With PBEsol, we obtain for YOsB4 (Pbam) (r2SCAN structure, axes c < a < b) a ballistic-limit conductance per cross-sectional area, current crossing the (001) plane of 0.233 ×10¹⁵ S/m², a ballistic-limit conductance per cross-sectional area, current crossing the (100) plane of 0.292 ×10¹⁵ S/m², a ballistic-limit conductance per cross-sectional area, current crossing the (010) plane of 0.286 ×10¹⁵ S/m², a ballistic-limit conductance per cross-sectional area, current crossing the (110) plane of 0.289 ×10¹⁵ S/m², a ballistic-limit conductance per cross-sectional area, current crossing the (101) plane of 0.261 ×10¹⁵ S/m² and a ballistic-limit conductance per cross-sectional area, current crossing the (011) plane of 0.244 ×10¹⁵ S/m².

Calculations on SrNiSi3 (I4mm) (r2SCAN structure) with r²SCAN yield a ballistic-limit conductance per cross-sectional area, current crossing the (001) plane of 0.348 ×10¹⁵ S/m², a ballistic-limit conductance per cross-sectional area, current crossing the (100) plane of 0.527 ×10¹⁵ S/m², a ballistic-limit conductance per cross-sectional area, current crossing the (110) plane of 0.539 ×10¹⁵ S/m², a ballistic-limit conductance per cross-sectional area, current crossing the (101) plane of 0.513 ×10¹⁵ S/m² and a ballistic-limit conductance per cross-sectional area, current crossing the (111) plane of 0.531 ×10¹⁵ S/m².

Calculations on cubic La6Pd13Zn4 (Im-3m) (r2SCAN structure) with HSE06 yield a ballistic-limit conductance per cross-sectional area, current crossing the (001) plane of 0.267 ×10¹⁵ S/m², a ballistic-limit conductance per cross-sectional area, current crossing the (110) plane of 0.273 ×10¹⁵ S/m² and a ballistic-limit conductance per cross-sectional area, current crossing the (111) plane of 0.276 ×10¹⁵ S/m².

With r²SCAN+SOC, we obtain for eta-AuSn4 (Ccce) (r2SCAN structure, axes c < a < b) a ballistic-limit conductance per cross-sectional area, current crossing the (001) plane of 0.458 ×10¹⁵ S/m², a ballistic-limit conductance per cross-sectional area, current crossing the (100) plane of 0.507 ×10¹⁵ S/m², a ballistic-limit conductance per cross-sectional area, current crossing the (010) plane of 0.462 ×10¹⁵ S/m², a ballistic-limit conductance per cross-sectional area, current crossing the (110) plane of 0.508 ×10¹⁵ S/m², a ballistic-limit conductance per cross-sectional area, current crossing the (101) plane of 0.483 ×10¹⁵ S/m² and a ballistic-limit conductance per cross-sectional area, current crossing the (011) plane of 0.467 ×10¹⁵ S/m².

With PBEsol, we obtain for tetragonal Pd5ZnSe (P4/mmm) (r2SCAN structure) a ballistic-limit conductance per cross-sectional area, current crossing the (001) plane of 0.292 ×10¹⁵ S/m², a ballistic-limit conductance per cross-sectional area, current crossing the (100) plane of 0.209 ×10¹⁵ S/m², a ballistic-limit conductance per cross-sectional area, current crossing the (110) plane of 0.209 ×10¹⁵ S/m², a ballistic-limit conductance per cross-sectional area, current crossing the (101) plane of 0.233 ×10¹⁵ S/m² and a ballistic-limit conductance per cross-sectional area, current crossing the (111) plane of 0.220 ×10¹⁵ S/m².

With HSE06, we obtain for orthorhombic Sr3Al2Si2 (Immm) (r2SCAN structure, axes a < b < c) a ballistic-limit conductance per cross-sectional area, current crossing the (111) plane of 0.222 ×10¹⁵ S/m².

Calculations on orthorhombic Ca2Cu2Ga (Immm) (r2SCAN structure, axes a < b < c) with r²SCAN yield a ballistic-limit conductance per cross-sectional area, current crossing the (111) plane of 0.539 ×10¹⁵ S/m².

With r²SCAN, we obtain for orthorhombic YRhGa (Pnma) (r2SCAN structure, axes b < a < c) a ballistic-limit conductance per cross-sectional area, current crossing the (111) plane of 0.567 ×10¹⁵ S/m².

With r²SCAN+SOC, we obtain for A15 Nb3Al (Pm-3n) (remark: not checked against measurements; the lattice has imaginary phonons at 295 K in one or more functionals) a ballistic-limit conductance per cross-sectional area, current crossing the (001) plane of 0.884 ×10¹⁵ S/m², a ballistic-limit conductance per cross-sectional area, current crossing the (110) plane of 0.938 ×10¹⁵ S/m², a ballistic-limit conductance per cross-sectional area, current crossing the (111) plane of 0.950 ×10¹⁵ S/m² and a direction-averaged specific Sharvin conductance of 0.930 ×10¹⁵ S/m².

With PBEsol, we obtain for cubic NaLuPd6O8 (Pm-3) (r2SCAN structure) (remark: it has a gap, or nearly one, in some functional, so may be no metal) a ballistic-limit conductance per cross-sectional area, current crossing the (001) plane of 0.0949 ×10¹⁵ S/m², a ballistic-limit conductance per cross-sectional area, current crossing the (110) plane of 0.101 ×10¹⁵ S/m² and a ballistic-limit conductance per cross-sectional area, current crossing the (111) plane of 0.102 ×10¹⁵ S/m².

With LAK, we obtain for orthorhombic ScCuSi (Pnma) (r2SCAN structure, axes b < a < c) a ballistic-limit conductance per cross-sectional area, current crossing the (111) plane of 0.217 ×10¹⁵ S/m².

With r²SCAN, we obtain for cubic Y4PtGa12 (Im-3m) (r2SCAN structure) a ballistic-limit conductance per cross-sectional area, current crossing the (001) plane of 0.281 ×10¹⁵ S/m², a ballistic-limit conductance per cross-sectional area, current crossing the (110) plane of 0.279 ×10¹⁵ S/m² and a ballistic-limit conductance per cross-sectional area, current crossing the (111) plane of 0.286 ×10¹⁵ S/m².

Calculations on half-Heusler MgPdSb (F-43m) with RPBE (remark: not checked against measurements) yield a ballistic-limit conductance per cross-sectional area, current crossing the (001) plane of 0.628 ×10¹⁵ S/m², a ballistic-limit conductance per cross-sectional area, current crossing the (110) plane of 0.615 ×10¹⁵ S/m², a ballistic-limit conductance per cross-sectional area, current crossing the (111) plane of 0.643 ×10¹⁵ S/m² and a direction-averaged specific Sharvin conductance of 0.629 ×10¹⁵ S/m².

Calculations on cubic VIr3 (Pm-3m) with HSE06 (remark: not checked against measurements; this method has a lower state, which isn't used) yield a ballistic-limit conductance per cross-sectional area, current crossing the (001) plane of 0.669 ×10¹⁵ S/m², a ballistic-limit conductance per cross-sectional area, current crossing the (110) plane of 0.652 ×10¹⁵ S/m², a ballistic-limit conductance per cross-sectional area, current crossing the (111) plane of 0.668 ×10¹⁵ S/m² and a direction-averaged specific Sharvin conductance of 0.661 ×10¹⁵ S/m².

With HSE06, we obtain for B2 ScRu (remark: not checked against measurements) a ballistic-limit conductance per cross-sectional area, current crossing the (001) plane of 0.916 ×10¹⁵ S/m², a ballistic-limit conductance per cross-sectional area, current crossing the (110) plane of 1.05 ×10¹⁵ S/m², a ballistic-limit conductance per cross-sectional area, current crossing the (111) plane of 1.10 ×10¹⁵ S/m² and a direction-averaged specific Sharvin conductance of 1.03 ×10¹⁵ S/m².

Calculations on AlB2-type TaB2 with TASK (remark: not checked against measurements) yield a ballistic-limit conductance per cross-sectional area, current crossing the (0001) plane of 1.33 ×10¹⁵ S/m², a ballistic-limit conductance per cross-sectional area, current crossing the (10-10) plane of 1.28 ×10¹⁵ S/m², a ballistic-limit conductance per cross-sectional area, current crossing the (11-20) plane of 1.30 ×10¹⁵ S/m², a ballistic-limit conductance per cross-sectional area, current crossing the (10-11) plane of 1.30 ×10¹⁵ S/m² and a direction-averaged specific Sharvin conductance of 1.30 ×10¹⁵ S/m².

With r²SCAN+SOC, we obtain for tetragonal BaRh2B2 (I4/mmm) (r2SCAN structure) a ballistic-limit conductance per cross-sectional area, current crossing the (001) plane of 0.182 ×10¹⁵ S/m², a ballistic-limit conductance per cross-sectional area, current crossing the (100) plane of 0.271 ×10¹⁵ S/m², a ballistic-limit conductance per cross-sectional area, current crossing the (110) plane of 0.300 ×10¹⁵ S/m², a ballistic-limit conductance per cross-sectional area, current crossing the (101) plane of 0.267 ×10¹⁵ S/m² and a ballistic-limit conductance per cross-sectional area, current crossing the (111) plane of 0.296 ×10¹⁵ S/m².

With r²SCAN, we obtain for cubic SrHg (Pm-3m) (r2SCAN structure) a ballistic-limit conductance per cross-sectional area, current crossing the (001) plane of 0.496 ×10¹⁵ S/m², a ballistic-limit conductance per cross-sectional area, current crossing the (110) plane of 0.557 ×10¹⁵ S/m² and a ballistic-limit conductance per cross-sectional area, current crossing the (111) plane of 0.592 ×10¹⁵ S/m².

Calculations on δ′-Ti2N (r2SCAN structure) with LAK yield a ballistic-limit conductance per cross-sectional area, current crossing the (001) plane of 0.337 ×10¹⁵ S/m², a ballistic-limit conductance per cross-sectional area, current crossing the (100) plane of 0.446 ×10¹⁵ S/m², a ballistic-limit conductance per cross-sectional area, current crossing the (110) plane of 0.473 ×10¹⁵ S/m², a ballistic-limit conductance per cross-sectional area, current crossing the (101) plane of 0.438 ×10¹⁵ S/m² and a ballistic-limit conductance per cross-sectional area, current crossing the (111) plane of 0.461 ×10¹⁵ S/m².

Calculations on ScOs3B4 (Cmcm) (r2SCAN structure, axes a < c < b) with r²SCAN+SOC yield a ballistic-limit conductance per cross-sectional area, current crossing the (001) plane of 0.351 ×10¹⁵ S/m², a ballistic-limit conductance per cross-sectional area, current crossing the (100) plane of 0.321 ×10¹⁵ S/m², a ballistic-limit conductance per cross-sectional area, current crossing the (010) plane of 0.0677 ×10¹⁵ S/m², a ballistic-limit conductance per cross-sectional area, current crossing the (110) plane of 0.312 ×10¹⁵ S/m², a ballistic-limit conductance per cross-sectional area, current crossing the (101) plane of 0.327 ×10¹⁵ S/m² and a ballistic-limit conductance per cross-sectional area, current crossing the (011) plane of 0.276 ×10¹⁵ S/m².

With PBEsol, we obtain for AlB2-type TiB2 (P6/mmm) (r2SCAN structure) a ballistic-limit conductance per cross-sectional area, current crossing the (0001) plane of 0.289 ×10¹⁵ S/m², a ballistic-limit conductance per cross-sectional area, current crossing the (10-10) plane of 0.343 ×10¹⁵ S/m², a ballistic-limit conductance per cross-sectional area, current crossing the (11-20) plane of 0.345 ×10¹⁵ S/m² and a ballistic-limit conductance per cross-sectional area, current crossing the (10-11) plane of 0.326 ×10¹⁵ S/m².

With r²SCAN+SOC, we obtain for V2GaC MAX phase (r2SCAN structure) a ballistic-limit conductance per cross-sectional area, current crossing the (0001) plane of 0.429 ×10¹⁵ S/m², a ballistic-limit conductance per cross-sectional area, current crossing the (10-10) plane of 0.697 ×10¹⁵ S/m², a ballistic-limit conductance per cross-sectional area, current crossing the (11-20) plane of 0.694 ×10¹⁵ S/m² and a ballistic-limit conductance per cross-sectional area, current crossing the (10-11) plane of 0.695 ×10¹⁵ S/m².

Calculations on orthorhombic Pd2Al (Pnma) (r2SCAN structure, axes b < a < c) with PBEsol yield a ballistic-limit conductance per cross-sectional area, current crossing the (111) plane of 0.583 ×10¹⁵ S/m².

Calculations on orthorhombic LaPd2Ga (Pnma) (r2SCAN structure, axes c < b < a) with LAK yield a ballistic-limit conductance per cross-sectional area, current crossing the (001) plane of 0.286 ×10¹⁵ S/m², a ballistic-limit conductance per cross-sectional area, current crossing the (100) plane of 0.281 ×10¹⁵ S/m², a ballistic-limit conductance per cross-sectional area, current crossing the (010) plane of 0.363 ×10¹⁵ S/m², a ballistic-limit conductance per cross-sectional area, current crossing the (110) plane of 0.333 ×10¹⁵ S/m², a ballistic-limit conductance per cross-sectional area, current crossing the (101) plane of 0.291 ×10¹⁵ S/m² and a ballistic-limit conductance per cross-sectional area, current crossing the (011) plane of 0.328 ×10¹⁵ S/m².

With PBEsol, we obtain for weberite-type Ag2Te2O7 (r2SCAN structure, axes a < c < b) (remark: it has a gap, or nearly one, in some functional, so may be no metal) a ballistic-limit conductance per cross-sectional area, current crossing the (001) plane of 0.0476 ×10¹⁵ S/m², a ballistic-limit conductance per cross-sectional area, current crossing the (100) plane of 0.0558 ×10¹⁵ S/m², a ballistic-limit conductance per cross-sectional area, current crossing the (010) plane of 0.0685 ×10¹⁵ S/m², a ballistic-limit conductance per cross-sectional area, current crossing the (110) plane of 0.0573 ×10¹⁵ S/m², a ballistic-limit conductance per cross-sectional area, current crossing the (101) plane of 0.0543 ×10¹⁵ S/m² and a ballistic-limit conductance per cross-sectional area, current crossing the (011) plane of 0.0564 ×10¹⁵ S/m².

Calculations on NaCl-type ScAs (r2SCAN structure) with r²SCAN+SOC yield a ballistic-limit conductance per cross-sectional area, current crossing the (001) plane of 0.140 ×10¹⁵ S/m², a ballistic-limit conductance per cross-sectional area, current crossing the (110) plane of 0.141 ×10¹⁵ S/m² and a ballistic-limit conductance per cross-sectional area, current crossing the (111) plane of 0.144 ×10¹⁵ S/m².

With LAK, we obtain for Li8Pb3 (R-3m) (r2SCAN structure) a ballistic-limit conductance per cross-sectional area, current crossing the (0001) plane of 0.221 ×10¹⁵ S/m², a ballistic-limit conductance per cross-sectional area, current crossing the (10-10) plane of 0.361 ×10¹⁵ S/m², a ballistic-limit conductance per cross-sectional area, current crossing the (11-20) plane of 0.358 ×10¹⁵ S/m² and a ballistic-limit conductance per cross-sectional area, current crossing the (10-11) plane of 0.356 ×10¹⁵ S/m².

Calculations on β-NiAl with r²SCAN+SOC (remark: not checked against measurements) yield a ballistic-limit conductance per cross-sectional area, current crossing the (001) plane of 0.983 ×10¹⁵ S/m², a ballistic-limit conductance per cross-sectional area, current crossing the (110) plane of 1.03 ×10¹⁵ S/m², a ballistic-limit conductance per cross-sectional area, current crossing the (111) plane of 1.08 ×10¹⁵ S/m² and a direction-averaged specific Sharvin conductance of 1.03 ×10¹⁵ S/m².

With r²SCAN, we obtain for CaPb3 (Pm-3m) (r2SCAN structure) (remark: the lattice has imaginary phonons at 295 K in one or more functionals) a ballistic-limit conductance per cross-sectional area, current crossing the (001) plane of 0.301 ×10¹⁵ S/m², a ballistic-limit conductance per cross-sectional area, current crossing the (110) plane of 0.324 ×10¹⁵ S/m² and a ballistic-limit conductance per cross-sectional area, current crossing the (111) plane of 0.328 ×10¹⁵ S/m².

With r²SCAN, we obtain for orthorhombic LaAg2 (Imma) (r2SCAN structure, axes a < b < c) a ballistic-limit conductance per cross-sectional area, current crossing the (001) plane of 0.478 ×10¹⁵ S/m², a ballistic-limit conductance per cross-sectional area, current crossing the (100) plane of 0.538 ×10¹⁵ S/m², a ballistic-limit conductance per cross-sectional area, current crossing the (010) plane of 0.426 ×10¹⁵ S/m², a ballistic-limit conductance per cross-sectional area, current crossing the (110) plane of 0.523 ×10¹⁵ S/m², a ballistic-limit conductance per cross-sectional area, current crossing the (101) plane of 0.528 ×10¹⁵ S/m² and a ballistic-limit conductance per cross-sectional area, current crossing the (011) plane of 0.471 ×10¹⁵ S/m².

Calculations on orthorhombic Re2P (Pnma) (r2SCAN structure, axes b < a < c) with HSE06 yield a ballistic-limit conductance per cross-sectional area, current crossing the (111) plane of 0.549 ×10¹⁵ S/m².

With PBEsol, we obtain for hexagonal Cu3Sn (P6_3/mmc) (r2SCAN structure) a ballistic-limit conductance per cross-sectional area, current crossing the (0001) plane of 0.722 ×10¹⁵ S/m², a ballistic-limit conductance per cross-sectional area, current crossing the (10-10) plane of 0.739 ×10¹⁵ S/m², a ballistic-limit conductance per cross-sectional area, current crossing the (11-20) plane of 0.758 ×10¹⁵ S/m² and a ballistic-limit conductance per cross-sectional area, current crossing the (10-11) plane of 0.769 ×10¹⁵ S/m².